According to PET-OMat-S (machine-learned potential), B6As5Sb in Pm, monoclinic (-2% biaxial strain parallel to (100)) has an elastic strain energy of 11.45 meV atom⁻¹ and a mean biaxial stress (tension positive) of -6.427 GPa.